Computed values

Calculations on the aqueous cleavage of the Si-O bond of Si(OH)3-OHf(OH)3 (a cluster model of a silicate of Hf) by HF with H3O⁺ (3 further explicit waters, etchant at 1 mol/L, its parts already together, associative path) with PBE0-D3(BJ)/SMD//B3LYP-D4 (remark: this method missed its lab check; includes the metal's uptake of water; the metal may hold too few waters; forms with a further bridge, which can be much lower, were left out) yield a free energy of the pre-reaction complex with respect to the isolated reactants at 25 °C of -75.4 kJ/mol, a Gibbs free energy of the first intermediate (adduct) relative to the separated reactants at 25 °C of -45.7 kJ/mol, a Gibbs free energy change from the isolated reactants to the second transition state (involving 2 H transfers) at 25 °C of -13.2 kJ/mol, a Gibbs energy ΔG of the 2nd intermediate (addition complex) relative to the infinitely separated reactants at 25 °C of -51.5 kJ/mol, a free energy of the third transition state (Si-O bond breaking) with respect to the isolated reactants at 25 °C of -23.7 kJ/mol and a product-complex free energy at 25 °C, referenced to the free reactants of -58.4 kJ/mol.

With ωB97M-V//ωB97X-D3(BJ), we obtain for the gas-phase dissociation Pd(allyl)2⁺ → Pd(allyl) + allyl⁺ (remark: not checked against measurements) a dissociation energy at 0 K of 3.53 eV.